First-principles data

Task: estimate the GGA-PBEsol result for the (11-20) surface of InAl2P2As (space group P3m1) (4.0 Å film).
Answer: mean distance to the closest neighbouring atom 2.358 Å, film thickness (nucleus to nucleus) 2.938 Å and minimum atomic pair distance r_min 2.295 Å